crystal, space group, system, method, remark, mean electron mass [electron masses]
Li2InGaO4, "I-4, #82", -, r2SCAN+D3(BJ)-ATM, -, 0.38
Sc2InF7, "Cmmm, #65", -, r2SCAN+SOC, -, 2.49
Cs2Sn2Br3Cl2I, "Amm2, #38", -, HSE06, -, 0.22
LiScPtSi, F-43m, -, SCAN, doubtful, 2.57
SrCaAlNbO6, "F-43m, #216", -, r2SCAN+D3(BJ)-ATM, -, 0.90
Pb3GeS3Se, "Pmmm, #47", -, HSE06, -, 0.16
Tl2PbGeBr6, "R3, #146", -, r²SCAN, -, 0.43
Sr2La2O2Te3, "C2/m, #12", -, HISS, -, 0.48
Ge3SSe2, "C2/c, #15", -, BEEF-vdW, doubtful: the gap is so narrow that the bands may be inverted, 0.12
Zr3Pt3Ge2C, "I-4m2, #119", -, PBEsol, -, 0.17
Rb2PdF3Br, Amm2, -, PBEsol, doubtful, 1.51
AgMg2GaS4, "I-42m, #121", -, vdW-DF3-opt2, -, 0.21
ordered Si1.5Ge1.5N4, "R-3m, #166", -, r²SCAN, -, 0.33
ordered MoS1.75Se0.25, "Cm, #8", -, r²SCAN, -, 0.63
B4NPAs2, "Pm, #6", -, r²SCAN, -, 0.48
Sc2LiCuO4, "R-3m, #166", periodic 1/1 multilayer, LDA, doubtful, 0.99